We ran HSE06 on monoclinic Hf2ZrTiN2 [Pm] (1:1 superlattice) and found that its calculated band gap is 0.00 eV. When orthorhombic ScCoB2 [Amm2] is calculated with HSE06 (remark: doubtful: it relaxed to a cell whose proportions differ from the given one's by over 8%), the density of states within about 0.4 eV of the Fermi level is 0.257 states/eV per atom, the shear modulus (Hill average) is 74.10 GPa, the Young's modulus (Hill average) is 192.3 GPa, the highest zone-centre vibration of the computed cell is 984.6 cm⁻¹, the Poisson's ratio (Hill average) is 0.298 and the longitudinal speed of sound in a polycrystal is 7.579 km/s. We ran PBEsol on orthorhombic Hf2Ti2In2AlGa [Pmm2] (1:1 superlattice) and found that its density of states within about 0.4 eV of the Fermi level is 0.730 states/eV per atom. We ran GW (G₀W₀@r²SCAN) on tetragonal ordered Si0.5Ge0.5O2 [I-4] (1:1 superlattice) and found that its calculated band gap is 8.32 eV. We ran HSE06 on trigonal Ca2MgBeSb2H2 [P3m1] (1:1 superlattice) and found that its energy of formation is -0.59 eV/atom. We ran MACE-MPA-0 (machine-learned potential) on MgAlY6C2 [P4/mmm] (1 + 1 superlattice) and found that its bulk modulus is 71 GPa. We ran LDA on monoclinic BaSr2CaIr4 [Pm] (2:2 superlattice) (remark: doubtful: it includes the strain energy of another functional's geometry) and found that its energy of formation is -0.11 eV/atom. We ran HSE06 on In2SeS [P4/nmm] (4 + 4 superlattice) and found that its calculated band gap is 0.00 eV.